Simulation summary

[HSE06] bixbyite Y2O3, hafnium-for-yttrium substitution (Hf_Y), most stable configuration of each charge state (remark: not checked against measurements): ΔV_rel (q = +1, EF = EV) = -7.8 Å3, relaxation volume ΔV_rel of the +1 charge state, Fermi energy at the conduction band edge = -3.2 Å3, (dE_f/dε_∥)_min over orientations, (001) biaxial strain, tension positive, q = +1, EF = E_VBM = 70 meV/%, upper bound over defect orientations of the formation energy change per unit tensile biaxial strain in the (001) plane, charge +1, Fermi level at VBM = 78 meV/%, strain derivative of the defect formation energy for uniaxial stress along [110] (tensile strain positive), charge state +1, EF at the VBM, minimum over defect orientations = 13 meV/%, formation energy change per unit tensile strain under [110] uniaxial stress, highest value over orientations, q = +1, EF at the valence band maximum = 44 meV/%